amorphous GeSe with one added Ag atom, for q = +1, averaged over cells with only the lowest-energy site of each counted | DFT (r2SCAN) (remark: this method missed its lab check; a learned potential made the glass) | NN distance around Ag: 2.58 angstrom